Calculated properties

CuZn2GaSe4 in R3m by r²SCAN → heat of formation -0.61 eV per atom
thallium lead plutonium telluride (Tl<sub>3</sub>Pb<sub>2</sub>PuTe<sub>6</sub>) in No. 12 by r2SCAN+rVV10 → heat of formation -0.57 eV per atom
zinc chromium protactinium oxide (ZnCrPa<sub>2</sub>O<sub>8</sub>) in No. 12 by r²SCAN → heat of formation -2.92 eV per atom
C<sub>5</sub>H<sub>7</sub>N<sub>5</sub>O<sub>2</sub>S in No. 14 by r2SCAN+rVV10 → heat of formation -0.08 eV per atom
LuAgP<sub>2</sub>S<sub>6</sub> in No. 163 by r2SCAN+rVV10 → heat of formation -0.82 eV per atom
KSc3Cr2O8(OH)6 in R-3m by r²SCAN → heat of formation -2.21 eV per atom
barium lanthanum telluride (Ba<sub>3</sub>La<sub>4</sub>Te<sub>8</sub>) in No. 12 by r2SCAN+rVV10 → heat of formation -1.89 eV per atom
AgSbCl4 in C2/c by r2SCAN+rVV10 → heat of formation -0.91 eV per atom
RbNiCr2O8 in P-3 by r2SCAN+U → heat of formation -1.60 eV per atom
bismuth magnesium fluoride (BiMgF<sub>5</sub>) in No. 15 by r²SCAN → heat of formation -3.08 eV per atom
Ag<sub>2</sub>GeTeS<sub>2</sub> in No. 44 by r2SCAN+rVV10 → heat of formation -0.20 eV per atom
MoPd6Cu in P4/mmm by r²SCAN → heat of formation -0.10 eV per atom